DFT results

diffusion of the interstitial H along the Σ5 (210)[001] symmetric tilt grain boundary in diamond-cubic Si, Q = -1 by PBEsol (remark: not checked against measurements; no finite-size charge correction) -> energy barrier to migration along [001] 0.65 eV, energy barrier to migration along [1-20] 0.85 eV, lowest activation energy for migration along the boundary minus that in the bulk 0.31 eV
zinc blende Si0.5Ge0.5, diffusion of interstitial Sn, an ordered alloy, path: the lowest for long-range travel, charge 0 by r2SCAN (remark: not checked against measurements) -> E_mig 1.18 eV
diffusion of the Al self-interstitial along the coincidence interface of NiAl(110) with two sheets of graphene, matched at 9:20 surface cells, rotated by 30°, graphene strained by 0.8% and -1.2% by rev-vdW-DF2 (remark: the same calculation in r2SCAN missed its lab check; an idealized interface) -> energy barrier to migration along [001] 0.67 eV, energy barrier to migration along [1-10] 0.76 eV
Ta4N3 [I4/mmm], diffusion of interstitial Mo, ordered alloy by optB86b-vdW on r2SCAN geometries (remark: not checked against measurements; a lower path may be missing) -> 3D migration barrier 2.63 eV, transition-state solution energy of Mo, highest saddle, vs. elemental bulk Mo 10.63 eV
Hf adatom on the Si-terminated C49 HfSi2(021) surface, ideal bulk-truncated surface by RPBE (remark: the same calculation in r2SCAN missed its lab check on pure metals' adatoms; a lower path may exist; another, rearranged cut of this plane is lower; this ideal face wouldn't be stable in equilibrium) -> migration energy barrier in the [100] direction 1.34 eV, ΔE_f + ΔE_m for diffusive transport along [100], stoichiometric crystal at 300 °C 3.18 eV, migration barrier across [100] 1.82 eV, E_a of diffusion ⊥ [100], formation energy included, stoichiometric crystal at 300 °C 3.66 eV
diffusion of the O vacancy along the (01-12) twin boundary in corundum Al2O3, Q = 0 by HSE06 (remark: not checked against measurements; not relaxed in its magnetic state; a lower path may exist) -> energy barrier to migration along [2-1-10] 3.85 eV, lowest activation energy for migration along the boundary minus that in the bulk -0.90 eV, migration barrier in the easiest direction minus the bulk's, plus the segregation energy -1.04 eV
titanium nitride [Fm-3m], Cu diffusion by exchange with a vacancy, substitutional on the Ti site, paired with V_Ti by RPBE on r2SCAN geometries (remark: not checked against measurements; activation energies built on it missed their lab check) -> 3D migration barrier 2.64 eV, maximum saddle-point energy of the dopant-moving jumps, with the lowest dopant–vacancy pair as zero 0.17 eV
the Si vacancy on Pt-terminated I4/mmm Pt2Si(101), ideal cut, lowest-energy termination by RPBE (remark: the same calculation in r2SCAN missed its lab check on pure metals' adatoms; a lower path may exist; this ideal face wouldn't be stable in equilibrium) -> migration energy barrier in the [010] direction 1.86 eV, ΔE_f + ΔE_m for diffusive transport along [010], stoichiometric crystal at 300 °C 3.47 eV, migration barrier across [010] 2.03 eV, E_a of diffusion ⊥ [010], formation energy included, stoichiometric crystal at 300 °C 3.64 eV
rhodium [Fm-3m], W diffusion by exchange with a vacancy, substitutional on the Rh site, paired with V_Rh by optB86b-vdW on r2SCAN geometries (remark: not checked against measurements) -> 3D migration barrier 2.20 eV, maximum saddle-point energy of the dopant-moving jumps, with the lowest dopant–vacancy pair as zero 2.20 eV, E_b(solute–vacancy), with E_b > 0 for attraction -0.04 eV
IGZO [P2/m], diffusion of interstitial B, with its cations ordered, path: the lowest for long-range travel along one line, charge +3 by PBEsol (remark: not checked against measurements) -> E_mig 1.22 eV
zirconium nitride [Fm-3m], Al diffusion by exchange with a vacancy, substitutional on the Zr site, paired with V_Zr by optB86b-vdW on r2SCAN geometries (remark: not checked against measurements; activation energies built on it missed their lab check) -> 3D migration barrier 4.08 eV, maximum saddle-point energy of the dopant-moving jumps, with the lowest dopant–vacancy pair as zero 1.92 eV
the Ni adatom on Si-terminated MnP-type NiSi(101), top atoms shifted to the lowest form found in the cut's own cell by RPBE (remark: the same calculation in r2SCAN missed its lab check on pure metals' adatoms; may depend on the cell's size; this form of the face wouldn't be stable in equilibrium) -> migration energy barrier in the [010] direction 0.61 eV, hopping barrier along [010] measured from the deepest metastable state on the hop path 0.43 eV, migration barrier across [010] 1.20 eV